Simulation summary

We ran rev-vdW-DF2//r²SCAN+rVV10 on the reaction [C6H4N3]* + HfCp(NMe2)3 → NMe2* + [C6H4N3]Hf(C5H5)(NMe2)2* (HfCp(NMe2)3 = (cyclopentadienyl)tris(dimethylamido)hafnium) at a full inhibitor layer of benzotriazole (bound by benzotriazole + OH* → C6H4N3* + H2O; 4.2 per nm²) on amorphous HfO2 with 6.7 OH per nm² (1.19 nm² cell) (remark: not checked against measurements; a higher saddle may lie on the way; from a constrained structure, not a true saddle; one patch of a glass that a learned potential made) and found that its apparent activation energy relative to the separated reactants is 2.13 eV and its activation barrier relative to the adsorbed state is 2.96 eV.